Simulation summary

compound, system, method, net spin magnetization summed over all N sites [electrons], net spin magnetization summed over all Si sites [electrons]
beta-Si3N4, "Vac_Si defect, charge -3, spin 1/2, about Cs symmetry", HSE06, 0.97, 0.03